Calculated properties

crystal; system; theory; remark; result
thermal ALD of CuAl2 on Al/Cu-terminated θ-CuAl2(101) from Cu(P(CH3)3)(acac), then AlH(CH3)2; doses: 10 Pa for 2 s then 100 Pa for 10 s, with 5 s purges, acac: acetylacetonate; a mean-field microkinetic model on r2SCAN+rVV10//rev-vdW-DF2 (worse than guessing on published processes); "this model missed its lab check; growth from the precursor alone may be false; the precursor already loosens a ligand as it lands; the model has no sink for the precursor's carbon, so any that stays limits growth; saturation is unsure, as dense layers rebuild the surface; the cycles deposit an excess of the co-reactant's metal, with solid Al2O3 favoured; the co-reactant alone keeps depositing its own metal; not yet steady"; "net Al growth per cycle at 200 °C 500 atoms/nm²; net Cu growth per cycle at 200 °C 0.010 atoms/nm²"
thermal ALD of RuAl on Al/Ru-terminated RuAl(110) from Ru(EtCp)2, then AlH3(N(CH3)3); doses: 10 Pa for 2 s then 100 Pa for 10 s, with 5 s purges; a mean-field microkinetic model on RPBE//rev-vdW-DF2 (worse than guessing on published processes); "this model missed its lab check; the model has no sink for the precursor's carbon, so any that stays limits growth; the cycles deposit an excess of the co-reactant's metal, with solid Al4C3 favoured; the co-reactant alone keeps depositing its own metal"; "net Al growth per cycle at 200 °C 300000 atoms/nm²; net Ru growth per cycle at 200 °C 0.00 atoms/nm²"